Simulation summary

Crystal; Case; Functional; Remark; Shortest bond length Ga-O [Å]; Longest bond length Ga-O [Å]; Bond length Ga-O (to the adsorbate) [Å]
non-crystalline InGaZnO₄ carrying 6.9 OH per nm² of surface; "surface Ga atom (bonded to 4 O, and to O of the adsorbate; 2.2 Å below the adsorbate-free surface's top heavy atom) beside the adsorbed product of the step O-HfCl3* + H2O → O-HfCl2(OH)* + HCl (earlier: HfCl4 binds at O-H and loses Cl as HCl), adsorbed at a surface density of 0.86 × 10¹⁴ per cm²"; r2SCAN+rVV10; "one small patch, and a learned potential made the glass; the surface is metastable, as it has a lower form; the product may have lower forms"; 1.88; 2.00; 1.97